DFT results

According to G0W0 with the Bethe-Salpeter equation (from r2SCAN), sodium vanadium molybdenum oxide (NaVMoO6) (Cm) has a computed optical band gap (G0W0-BSE) of 3.29 eV, a lowest direct exciton energy (G0W0+BSE) of 3.32 eV and a computed exciton binding energy included in the optical gap of 1.49 eV.
According to DFT (PBE), potassium zirconium sulfide (K2ZrS3) (Cmc21) has a net spin moment of 0.00 μB/atom.
According to r2SCAN+U, CrGeO4 (I41/a) has a ΔE vs. competing phases of 25 meV atom⁻¹.
At the DFT (r2SCAN) level, bismuth palladium oxide (BiPd2O4) (P-1) shows a net spin moment of 0.00 μB/atom.